First-principles data

Formula	System	Method	Remark	Reaction energy of the ligand's uptake [eV]
amorphous AlF3	reaction Al(Me2amd)2* + F* + H(Me2amd)(g) → Al(Me2amd)3* + HF(g) (Me2amd = N,N'-dimethylacetamidinate) at a top Al atom (originally bonded to 5 F), 1.39 nm² cell	r2SCAN+rVV10	not checked against measurements; a state may be metastable; one site of one small amorphous model	1.50
amorphous Al2O3 with 7.2 F/nm²	reaction Al* + F* + Hhfac(g) → Al(hfac)* + HF(g) at a top Al atom (originally bonded to 2 O and 2 F), A = 1.11 nm² per surface cell	HSE06-D3(BJ)//r2SCAN+rVV10	not checked against measurements; one patch of a glass that a learned potential made; the surface is metastable, as it has a lower form	-0.55
amorphous HfO2 with 6.7 F/nm²	reaction Hf* + F* + HCl(g) → HfCl* + HF(g) at a top Hf atom (originally bonded to 5 F and 1 O), A = 1.19 nm² per surface cell	r2SCAN+rVV10	not checked against measurements; one patch of a glass that a learned potential made; the surface is metastable, as it has a lower form	0.22